DFT results

Crystal; Case; Method; Remark; Isotropic ²⁵Mg hyperfine coupling a [MHz]; Axial ²⁵Mg hyperfine coupling b (A∥ = a + 2b) [MHz]
MgO; substitutional B impurity at the Mg site neighboring a substitutional B impurity at the Mg site (B_Mg–B_Mg), charge -1, spin 1/2, about C2v symmetry, nucleus: Mg with 6 O at 2.05 to 2.20 Å, 2.7 Å from the atom with the most spin, mean of 4 alike; DFT-HSE06; the isotropic part lacks core polarization; 0.93; -0.12